{"compound": "MgGeO₃ ilmenite(0001)", "method": "r2SCAN", "ionisation energy I at the semilocal level [eV]": 5.91, "CBM depth below vacuum (semi-local functional) [eV]": 1.06}
{"compound": "CdOHF(010)", "space_group": "#19", "system": "against: Si", "method": "r2SCAN+rVV10", "remark": "edges about 1.0 eV higher on a face of like energy", "ionisation energy I at the semilocal level [eV]": 7.36, "CBM depth below vacuum (semi-local functional) [eV]": 4.80}
{"compound": "BiYO₄(112)", "space_group": "#88", "system": "atoms: as cut", "method": "r2SCAN+rVV10", "ionisation energy I at the semilocal level [eV]": 8.59, "CBM depth below vacuum (semi-local functional) [eV]": 6.92}
{"compound": "K4SeS", "space_group": "P4/mmm", "system": "(101) surface", "method": "r2SCAN", "ionisation energy I at the semilocal level [eV]": 3.45, "CBM depth below vacuum (semi-local functional) [eV]": 0.84}
{"compound": "Zn₃BaO₄(100)", "space_group": "#11", "method": "r2SCAN+rVV10", "ionisation energy I at the semilocal level [eV]": 3.06, "CBM depth below vacuum (semi-local functional) [eV]": 1.04}
{"compound": "Cr₄Bi₂O₁₅(001)", "space_group": "#5", "method": "r2SCAN+rVV10", "ionisation energy I at the semilocal level [eV]": 9.02, "CBM depth below vacuum (semi-local functional) [eV]": 6.93}
{"compound": "BaSr2As2S6", "space_group": "Cc", "system": "(010) surface, against: CdTe", "method": "r2SCAN+rVV10", "ionisation energy I at the semilocal level [eV]": 4.89, "CBM depth below vacuum (semi-local functional) [eV]": 2.48}
{"compound": "Sn₂HoLiTe₄(100)", "space_group": "#65", "system": "against: TiO2", "method": "r2SCAN", "remark": "about 0.5 eV less on a face of like energy; 4f levels left out", "ionisation energy I at the semilocal level [eV]": 4.22, "CBM depth below vacuum (semi-local functional) [eV]": 3.74}
{"compound": "InGa2AlO6", "space_group": "Pna21", "system": "(010) surface", "method": "r2SCAN+rVV10", "ionisation energy I at the semilocal level [eV]": 7.79, "CBM depth below vacuum (semi-local functional) [eV]": 4.68}
{"compound": "ordered K₀.₂₅Na₀.₇₅PtAsS₂(001)", "space_group": "#1", "system": "against: InP", "method": "r2SCAN+rVV10", "remark": "from the mean of two faces 0.4 eV apart", "ionisation energy I at the semilocal level [eV]": 4.73, "CBM depth below vacuum (semi-local functional) [eV]": 2.82}
{"compound": "GaNdSrO₄(100)", "space_group": "#33", "system": "against: CdTe", "method": "r2SCAN", "remark": "4f levels left out", "ionisation energy I at the semilocal level [eV]": 4.62, "CBM depth below vacuum (semi-local functional) [eV]": 0.28}
{"compound": "Bi₂SF₄(010)", "space_group": "#36", "method": "r2SCAN+rVV10", "ionisation energy I at the semilocal level [eV]": 7.59, "CBM depth below vacuum (semi-local functional) [eV]": 5.14}
{"compound": "Sn₃AlI₅Cl₄(0001)", "space_group": "#147", "method": "r2SCAN", "remark": "about 1.7 eV less on a face of like energy", "ionisation energy I at the semilocal level [eV]": 7.91, "CBM depth below vacuum (semi-local functional) [eV]": 5.58}
{"compound": "gamma-Ca₂SiO₄(010)", "method": "r2SCAN+rVV10", "remark": "from the mean of two faces 0.4 eV apart; about 0.3 eV more on a face of like energy", "ionisation energy I at the semilocal level [eV]": 5.26, "CBM depth below vacuum (semi-local functional) [eV]": 0.52}
{"compound": "GaLiRbCsAs₂(100)", "space_group": "#57", "method": "r2SCAN+rVV10", "remark": "about 0.5 eV more on a face of like energy", "ionisation energy I at the semilocal level [eV]": 1.37, "CBM depth below vacuum (semi-local functional) [eV]": 0.01}
{"compound": "BeBa₂S₂F₂(110)", "space_group": "#72", "method": "r2SCAN+rVV10", "ionisation energy I at the semilocal level [eV]": 3.70, "CBM depth below vacuum (semi-local functional) [eV]": -0.13}